DFT results

Compound & System & Functional & Remark & Stable charge with the Fermi level at the VBM of GaN [e] & Stable charge with the Fermi level at the CBM of GaN [e] \\
\hline
Ga vacancy with added 2 H near the interface of Al$_2$O$_3$ on GaN(0001) & 0.8 Å into the GaN from its (0001) gallium-face interface with Al$_2$O$_3$ (interface 1) & r²SCAN & one site in one model; shallow levels aren't counted; includes a wider rearrangement of the stack & 4 & -1 \\
Cl-decorated V_O near the interface between SiO$_2$ and the polar GaN surfaces & interface 1 between GaN (Ga face, (0001)) and amorphous SiO$_2$, 0.7 Å into the SiO$_2$ & HISS & one site in one model; shallow levels aren't counted; includes a wider rearrangement of the stack & 1 & -1 \\
V_Ga near the interface of HfO$_2$ with the (0001) face of GaN & d = 3.5 Å from interface 1 into GaN, (0001) Ga-face of GaN abutting HfO$_2$, NN: 4 N & HSE06 & one site in one model; shallow levels aren't counted; the defect moves or rebonds away from this site; includes a wider rearrangement of the stack & 4 & -3 \\
V_N with F added near the fully strained Al$_{0.25}$Ga$_{0.75}$N/GaN(0001) interface & 1.6 Å into the Al0.25Ga0.75N from interface 2, the N face, (000-1), of GaN against Al0.25Ga0.75N & HISS & one site in one model; shallow levels aren't counted & 2 & 0.00 \\